Calculated properties

Compound & Symmetry & Functional & Remark & ΔE$_{f}$ [eV/atom] \\
\hline
In$_{4}$S$_{2}$SeTe & P3m1, #156 & SevenNet-0+D3(BJ) (machine-learned potential) & - & -0.46 \\
IMn$_{2}$P & P3m1, #156 & PET-OMat-S (machine-learned potential) & not the ground state; doubtful: it relaxed to a cell whose proportions differ from the given one's by over 8% & 0.04 \\
Zr2Nb3C2N3 & R3m & DFT (PBEsol) & - & -1.27 \\
MoN$_{4}$W$_{2}$Zr & P2/m, #10 & SevenNet-0 (machine-learned potential) & - & -0.60 \\
Cd$_{2}$K$_{2}$PSb & P3m1, #156 & PET-MAD-S 1.6 (machine-learned potential) & - & -0.38 \\
Ge$_{2}$MgO$_{6}$Zn & C2/c, #15 & DFT (PBEsol) & - & -1.95 \\
FeSeO4 & Cmcm & PBE+U & - & -1.34 \\
In$_{4}$PbTe$_{3}$ & I4/mcm, #140 & rSCAN & doubtful: it includes the strain energy of another functional's geometry & -0.27 \\
SSe$_{2}$TeZn$_{4}$ & Amm2, #38 & SCAN & doubtful: it includes the strain energy of another functional's geometry & -0.71 \\
Na6CS & P-6m2 & revTPSS & doubtful: it includes the strain energy of another functional's geometry & 0.09 \\
Bi2Te2S & R3m & PBE+D3(BJ) & - & -0.28 \\
O$_{8}$TiZr$_{3}$ & Pmm2, #25 & DFT (PBEsol) & doubtful: it includes the strain energy of another functional's geometry & -3.37 \\
Dy$_{2}$Fe$_{12}$P$_{7}$ & P$\bar{6}$, #174 & DFT (PBE) & - & -0.73 \\
Ba$_{2}$O$_{6}$TiZr & Fm$\bar{3}$m, #225 & DFT (PBEsol) & - & -3.31 \\
chromium niobate (CrNbO$_{4}$) & I$\bar{4}$m2, #119 & TPSS & doubtful: it includes the strain energy of another functional's geometry & -2.25 \\
NaLiNb2O6 & R3 & WC & - & -2.72 \\